DFT results

According to DFT (PBEsol), CuZn (R-3m) (+2.25% biaxial strain in the (0001) plane) has a lattice constant a of 2.679 Å, a lattice constant c of 12.30 Å, a density of 8.402 g/cm³, a mean distance to the nearest neighbour of 2.568 Å, a shortest distance from Zn to its first shell of neighbours of 2.568 Å and a longest distance from Zn to its first shell of neighbours of 2.679 Å. Experimentally, unstrained CuZn (zhanghengite, Pm-3m) has a density of 8.32 g/cm³ (calculated from X-ray cell).
At the SevenNet-0 (machine-learned potential) level, Li3AgO3 (P4_2/mnm, #136) shows a bulk modulus of 66 GPa.
According to DFT (r2SCAN), AlSiGeTaO8 (I-4m2, #119) (ε_biax = -0.5% in the (001) plane) has a mean electron effective mass of 1.08 electron masses.
At the DFT (r2SCAN) level, Ti3PdSi4 (Pm, #6) (ε_biax = -2% in the (001) plane) shows a lattice constant a of 4.841 Å, a lattice constant b of 3.595 Å, a density of 5.124 g/cm³ and a mean distance to the nearest neighbour of 2.433 Å.